DFT results

r2SCAN gives Sc4CuC2Sb (P-6m2) an interband ε2 at 3 eV of 10 and an interband ε2 at 5 eV of 6.4.

r2SCAN predicts that Si1 W2 (I4/mcm) has an interband ε2 at 3 eV of 15 and an interband ε2 at 5 eV of 12.

r2SCAN gives B2 Os1 Sc1 (Pnma) an interband ε2 at 0.5 eV of 46, an interband ε2 at 0.75 eV of 30, an interband ε2 at 1 eV of 19, an interband ε2 at 1.25 eV of 17, an interband ε2 at 1.5 eV of 25 and an interband ε2 at 2 eV of 24.

r2SCAN gives LaNi2Ir (R-3m) an interband ε2 at 0.5 eV of 41, an interband ε2 at 0.75 eV of 38, an interband ε2 at 1 eV of 27, an interband ε2 at 1.25 eV of 39, an interband ε2 at 1.5 eV of 35 and an interband ε2 at 2 eV of 22.